DFT results

We ran DFT-PBEsol on ScCu3In2O6 [C2/m] and found that its electron effective mass is 0.54 m_e.
When FeInO3 [R32] is calculated with DFT-PBE (remark: not the ground state; doubtful: the gap is so narrow that the bands may be inverted), the electron effective mass is 2.64 m_e.
When Mg3Zn3SSe5 [Cm] (+2.25% biaxial strain in the (001) plane, other dimensions held) is calculated with DFT (LDA), the electron effective mass is 0.13 m_e.
We ran DFT-r2SCAN on the tin tungsten oxide SnWO5 [I4mm, tetragonal] (at 3 gigapascals) and found that its electron effective mass is 1.24 m_e.
We ran PBE+D3(BJ) on WSSe [P-6m2, hexagonal] (remark: doubtful) and found that its electron effective mass is 0.44 m_e.
We ran DFT (LDA) on cubic Rb2AgSbCl6 (biaxially strained by +1.2% in the (111) plane) and found that its electron effective mass is 0.35 m_e.
We ran DFT-PBEsol on InGa4P5 [R3m] (remark: doubtful: the result may have an error that comes from the set-up or the analysis) and found that its electron effective mass is 0.13 m_e.
We ran optB88-vdW on the hafnium zirconium tin sulfide Hf2ZrSnS8 [I-42m, tetragonal] and found that its electron effective mass is 0.60 m_e.
When CdZnW2O8 [P2] is calculated with DFT-PBE, the electron effective mass is 1.66 m_e.
When GeZrO4 [P21/m] is calculated with DFT-PBE, the electron effective mass is 1.22 m_e.
We ran DFT-r2SCAN on the magnesium cadmium selenide MgCd2Se3 [P2_1, monoclinic] (uniaxial ε_[010] = +1%, ε_⊥ = 0) and found that its electron effective mass is 0.15 m_e.
We ran DFT-r2SCAN on the hafnium tin titanium oxide Hf2SnTiO8 [I-42m, tetragonal] (remark: doubtful) and found that its electron effective mass is 1.62 m_e.
When cubic perovskite PbSnO3 is calculated with RPBE, the electron effective mass is 0.25 m_e.
We ran r2SCAN+rVV10 on the magnesium yttrium vanadium oxide Mg2YVO6 [Cc, monoclinic] (remark: doubtful) and found that its electron effective mass is 5.94 m_e.
When SnSi3O8 [C2] (on the lattice of GeSi3O8) is calculated with DFT-PBEsol (remark: doubtful), the electron effective mass is 0.70 m_e.
When ordered Zr0.5Ti0.5O2 [P-4m2, tetragonal] (at 8 gigapascals) is calculated with mBJ (remark: doubtful), the electron effective mass is 1.81 m_e.
We ran GLLB-SC on ordered AlP0.875As0.125 [Cm, monoclinic] (biaxially strained by +2% in the (010) plane) and found that its electron effective mass is 0.23 m_e.
We ran r2SCAN+D3(BJ) on ordered Al0.5Ga1.5O3 [R3, rhombohedral] (biaxially strained by +3% in the (0001) plane) and found that its electron effective mass is 0.25 m_e.
When the cesium telluride Cs2Te3 [Cmc2_1, orthorhombic] (+1.5% shear deformation between [100] and [010]) is calculated with DFT-PBEsol, the electron effective mass is 0.56 m_e.
We ran DFT-PBEsol on orthorhombic tridymite (SiO2) [C222_1, orthorhombic] (-0.5% [100] uniaxial strain) and found that its electron effective mass is 0.55 m_e. When SiO2 (amorphous) is measured, the electron mass is 0.5 m_e (film, tunnelling effective mass, thermally grown thin oxide, Fowler-Nordheim tunnelling).
We ran PW91 on a sheet of GaSBr (on the lattice of CrSBr) and found that its electron effective mass is 0.64 m_e.
We ran DFT (LDA) on the magnesium zinc oxide Mg4Zn3O7 [R-3m, rhombohedral] and found that its electron effective mass is 0.29 m_e.
When PbSi2N4 [Pm, monoclinic] is calculated with WC, the electron effective mass is 0.38 m_e.
When the magnesium selenide MgSe [P6_3mc, hexagonal] (same cell size and shape as MgS) is calculated with DFT-PBE, the electron effective mass is 0.21 m_e.